Computed values

SrIrZn2 in R3m by r2SCAN → product of resistivity and electron mean free path in the ab plane 15.07 10⁻¹⁶ Ω m², product of resistivity and electron mean free path along the c direction 31.23 10⁻¹⁶ Ω m²
WNb3Si3Ge in Pm by PET-OMat-S (machine-learned potential) (remark: without LO-TO splitting) → maximum zone-center phonon frequency (no LO-TO splitting) 412 cm⁻¹
MgBeHg2S4 in I-42m by r2SCAN → unit cell dimension a 5.597 Å, unit-cell edge length c 11.09 Å, ρ 5.378 g/cm³, average nearest-neighbour interatomic distance 2.281 Å
ZrV2C2 in Immm by r2SCAN+D3(BJ) → volume 12.1 A^3/atom
TiTa3Si2 in Fmm2 by PET-OMat-S (machine-learned potential) → lowest optical-branch frequency at the BZ center (negative for an imaginary mode) 106.3 cm⁻¹
K6O2S in P-31m, 1.5 GPa by HSE06 → theoretical E_gap 2.07 eV
Ta2Si3C4Ge in I-4m2 by r2SCAN → volume 13.6 A^3/atom
lithium indium telluride in P-3m1, uniaxially strained by +1.5% along [11-20], zero transverse strain by r2SCAN → theoretical smallest direct gap 1.189 eV [measured: unstrained LiInTe2 (tetragonal, I-42d): band gap 1.5 eV (direct)]
NbRuSb half-Heusler by HSE06 → theoretical E_gap 1.03 eV
Ti2HfBi in P4/mmm, with the lattice vectors of Ti2TaBi by HSE12s (remark: without LO-TO splitting) → maximum zone-center phonon frequency (no LO-TO splitting) 249 cm⁻¹
MgZn5S5Se in Cm by r2SCAN → electron effective mass m* 0.19 m0
In3BP4 in R3m, with the lattice vectors of Ga3BP4 by HISS (remark: doubtful) → theoretical E_gap 0.79 eV
Ba4Zn3AgGe4 in I-42m by PET-OMat-S (machine-learned potential) → heat of formation -0.44 eV/atom
Sc3NiCu2 in Cmmm, biaxial ε_∥ = +3%, (001) plane by PET-OMat-S (machine-learned potential) → volume 17.2 A^3/atom
PdPtNi2GeSi in P4mm, -2.4% uniaxial strain along [110] by PBEsol → average DOS within approximately ±0.2 eV of the Fermi level 0.188 states/eV per atom, strain energy E_s 6.193 meV per atom, applied uniaxial stress (σ > 0 for tension) -6.553 GPa
In5PAs2Sb2 in C2/m by r2SCAN (remark: without LO-TO splitting) → maximum zone-center phonon frequency (no LO-TO splitting) 217 cm⁻¹